Within DFT (PBE), neutral V_Sb (site 6 of 6) in Al3 As2 Ga4 In1 Sb6 (space group No. 6) (32-atom host supercell, chemical potentials taken from the elemental phases) (remark: doubtful: it includes the strain energy of another functional's geometry) is found to have a formation energy of 2.34 eV.
A nanosheet of Al4 S2 Se1 Te1 was studied in MS2 (remark: doubtful), where its electron affinity equals 3.84 eV.
Sn_Ga in Al1 Ga1 In1 S6 Sc1 (space group No. 146) (1/4 substitution) was studied in AM05 (remark: doubtful), where its net spin moment of the cell equals 0.017 μB and its largest spin moment on one atom equals 0.003 μB.
The (10-10) face of wurtzite LiCl (10.2 Å thick film) was studied in DFT-LDA (remark: doubtful: it includes the strain energy of another functional's geometry), where its surface energy equals 0.28 J/m2.
Within r2SCAN meta-GGA, neutral O_i in La1 O6 Y3 (space group No. 156) (supercell size: 30 atoms) is found to have a largest shift of a host atom of 0.766 Å.
Neutral V_W in ordered W0.5Mo0.5O3 (space group No. 99) (supercell size: 32 atoms) was studied in DFT (PBEsol), where its computed widest gap near the Fermi level equals 1.181 eV and its computed gap between filled and empty levels equals 0.000 eV.
Within vdW-DF-cx, a neutral Na vacancy (13-fold site) in Na2Cu4S3 (space group C2/m) (36-atom cell, from the pure elements) (remark: doubtful: it includes the strain energy of another functional's geometry) is found to have a formation energy of 2.21 eV.
The (11-20) face of As3 Ga1 In2 (space group No. 156) (8.4 Å thick film) was studied in DFT (PBEsol), where its electron affinity equals 4.00 eV.